{"compound": "4Hc-TaSe2", "system": "Sn-on-Se substitution (Sn_Se) (site 1 of 4), 1 out of 24", "method": "r2SCAN+D3(BJ)", "lattice constant a [Å]": 3.433, "lattice constant c [Å]": 25.35, "mean distance from the doped site to its 3 nearest neighbours [Å]": 2.907, "change in volume per atom [%]": -1.974}
{"compound": "Sr2Bi3", "space_group": "Pnna, #52", "system": "neutral vacancy on the Bi sublattice (V_Bi) (10-fold site), Bi-rich limit, 40-atom supercell", "method": "r2SCAN", "remark": "doubtful", "formation energy [eV]": 1.11}
{"compound": "SrAu4ZnIn", "space_group": "I-4m2", "system": "(100) surface, 10.6 Å film", "method": "PET-OMAD-S (machine-learned potential)", "surface energy [J/m2]": 0.94}
{"compound": "TlHCl2", "space_group": "P2_1/m, #11", "system": "two-dimensional crystal, 1 layer thick", "method": "HISS+SOC", "ionization energy [eV]": 7.71}